β1-Ni3Si / DFT (PBEsol) / lowest optical phonon at the zone centre (negative if imaginary): 208.9 cm⁻¹
AlGaB2AsP3 in Pm, #6 / PET-OMat-S (machine-learned potential) / longitudinal speed of sound in a polycrystal: 7.355 km/s / transverse speed of sound in a polycrystal: 4.386 km/s / elastic Debye temperature: 565.2 K
Mg2RaS2O in Immm, #71 / r2SCAN meta-GGA / formation energy: -2.07 eV/atom
Al5GaAs5Sb in P3m1, #156 / r2SCAN meta-GGA / hole mass (harmonic mean over directions): 0.287 m_e
In2Mg2O5 in R3m, #160, uniaxial strain ε = +3% along [0001] / r2SCAN meta-GGA / energy relative to the unstrained cell: 6.169 meV/atom / uniaxial stress, positive in tension: 5.121 GPa
ordered HfTa1.5Nb0.5C2 in C2, #5 / PET-OMAD-S (machine-learned potential) / volume: 13.5 Å³/atom
RbAsS2 in Cc / DFT-LDA / shear modulus (Hill average): 5.73 GPa / Young's modulus (Hill average): 15.45 GPa / Poisson's ratio (Hill average): 0.348 / longitudinal speed of sound in a polycrystal: 2.762 km/s / transverse speed of sound in a polycrystal: 1.335 km/s
MgSrBa in Imma, #74 / HSE06 hybrid DFT / calculated band gap: 0.00 eV
Ga7P2N2Sb3 in R3m, #160 / SevenNet-l3i5 (machine-learned potential) / lowest optical phonon at the zone centre (negative if imaginary): 26.22 cm⁻¹
SnCdCu2STe3 in Cm, #8 / HSE06 hybrid DFT / formation energy: -0.38 eV/atom
Sc2Si in P63/mmc / r²SCAN-L / density of states within about 0.2 eV of the Fermi level: 1.329 states/eV per atom
BiRhLaO6 in P312, #149 / PBEsol+U / net magnetic moment: 0.12 μB/atom